DFT results

r²SCAN+rVV10 run on MgGe2Se5 (space group I4/mmm) finished: mass density = 5.45 g cm⁻³, signed distance to the hull of all other phases (positive above) = 194 meV/atom, atomisation energy per atom = 3.34 eV per atom, total DOS at the Fermi energy = 0.36 per eV per atom
r²SCAN+rVV10 run on trigonal BiCuTiO4 (space group P3, No. 143) finished: mass density = 7.11 g cm⁻³, signed distance to the hull of all other phases (positive above) = 86 meV/atom, atomisation energy per atom = 5.28 eV per atom
r²SCAN+rVV10 run on tetragonal Zn4As2Se (space group P4/mmm, No. 123) finished: mass density = 4.78 g cm⁻³, signed distance to the hull of all other phases (positive above) = 234 meV/atom, atomisation energy per atom = 2.37 eV per atom
r2SCAN run on orthorhombic CuZnGaS3 (space group I2_12_12_1, No. 24) finished: mass density = 4.32 g cm⁻³, signed distance to the hull of all other phases (positive above) = 3 meV/atom, atomisation energy per atom = 3.64 eV per atom
r2SCAN run on SrTi3Ag5 (space group Pmma) finished: mass density = 7.04 g cm⁻³, signed distance to the hull of all other phases (positive above) = 27 meV/atom, atomisation energy per atom = 3.46 eV per atom, total DOS at the Fermi energy = 0.32 per eV per atom
r2SCAN run on tetragonal Ni5B3 (space group I4/mcm, No. 140) finished: mass density = 8.02 g cm⁻³, signed distance to the hull of all other phases (positive above) = 38 meV/atom, atomisation energy per atom = 5.48 eV per atom, total DOS at the Fermi energy = 0.45 per eV per atom
r2SCAN run on trigonal ZnU2O6 (space group P321, No. 150) finished: mass density = 8.77 g cm⁻³, signed distance to the hull of all other phases (positive above) = 10 meV/atom, atomisation energy per atom = 6.37 eV per atom
r²SCAN+rVV10 run on orthorhombic BiCu3O4 (space group Pmmn, No. 59) finished: mass density = 7.56 g cm⁻³, signed distance to the hull of all other phases (positive above) = 95 meV/atom, atomisation energy per atom = 4.13 eV per atom
r2SCAN run on triclinic ErFeZn2 (space group P1, No. 1) finished: mass density = 8.42 g cm⁻³, signed distance to the hull of all other phases (positive above) = 51 meV/atom, total DOS at the Fermi energy = 0.54 per eV per atom
r²SCAN+U run on Mg2VO3 (space group Pmma) finished: mass density = 4.26 g cm⁻³, signed distance to the hull of all other phases (positive above) = 37 meV/atom
r2SCAN run on Pd2FeGa (space group I4/mmm) finished: mass density = 9.94 g cm⁻³, atomisation energy per atom = 4.30 eV per atom, total DOS at the Fermi energy = 0.517 per eV per atom
r2SCAN run on orthorhombic W2MnB4 (space group Immm, No. 71) finished: mass density = 11.65 g cm⁻³, signed distance to the hull of all other phases (positive above) = 106 meV/atom, atomisation energy per atom = 6.58 eV per atom, total DOS at the Fermi energy = 0.32 per eV per atom
r2SCAN run on monoclinic AuGaSiO5 (space group Cm, No. 8) finished: mass density = 5.13 g cm⁻³, signed distance to the hull of all other phases (positive above) = 101 meV/atom, atomisation energy per atom = 4.87 eV per atom
r²SCAN+U run on orthorhombic NiGe2O5 (space group Pmn2_1, No. 31) finished: mass density = 6.34 g cm⁻³, signed distance to the hull of all other phases (positive above) = 59 meV/atom
r²SCAN+U run on orthorhombic La2TbTiO6 (space group Pmc2_1, No. 26) finished: mass density = 6.82 g cm⁻³, signed distance to the hull of all other phases (positive above) = 33 meV/atom
r2SCAN run on Mn3TiN3 (space group P4/nmm) finished: mass density = 5.87 g cm⁻³, signed distance to the hull of all other phases (positive above) = 2 meV/atom, atomisation energy per atom = 5.08 eV per atom, total DOS at the Fermi energy = 0.32 per eV per atom
r2SCAN run on tetragonal Lu2Zn2O5 (space group I-42d, No. 122) finished: mass density = 7.89 g cm⁻³, signed distance to the hull of all other phases (positive above) = 141 meV/atom, atomisation energy per atom = 5.60 eV per atom
r²SCAN+rVV10 run on ZrSe4 (space group P21) finished: mass density = 5.55 g cm⁻³, signed distance to the hull of all other phases (positive above) = 11 meV/atom, atomisation energy per atom = 4.34 eV per atom
r2SCAN run on MgTiN2 (space group R-3m) finished: mass density = 4.26 g cm⁻³, signed distance to the hull of all other phases (positive above) = -119 meV/atom, atomisation energy per atom = 5.56 eV per atom
r2SCAN run on triclinic Fe2Al2Si3 (space group P-1, No. 2) finished: mass density = 4.67 g cm⁻³, signed distance to the hull of all other phases (positive above) = 132 meV/atom, atomisation energy per atom = 4.48 eV per atom, total DOS at the Fermi energy = 0.32 per eV per atom
r²SCAN+rVV10 run on orthorhombic Nb2Ni3P4 (space group Pnma, No. 62) finished: mass density = 6.72 g cm⁻³, signed distance to the hull of all other phases (positive above) = -14 meV/atom, atomisation energy per atom = 5.54 eV per atom, total DOS at the Fermi energy = 0.40 per eV per atom
r2SCAN run on Y3Ni2Al3O12 (space group R-3) finished: mass density = 4.95 g cm⁻³, signed distance to the hull of all other phases (positive above) = 58 meV/atom, atomisation energy per atom = 6.28 eV per atom
r²SCAN+rVV10 run on monoclinic In3BiTe (space group P2_1/m, No. 11) finished: mass density = 7.10 g cm⁻³, signed distance to the hull of all other phases (positive above) = 81 meV/atom, atomisation energy per atom = 2.71 eV per atom, total DOS at the Fermi energy = 0.02 per eV per atom
r²SCAN+rVV10 run on Ta7S12 (space group C2/m) finished: mass density = 7.78 g cm⁻³, signed distance to the hull of all other phases (positive above) = 17 meV/atom, atomisation energy per atom = 6.26 eV per atom, total DOS at the Fermi energy = 0.39 per eV per atom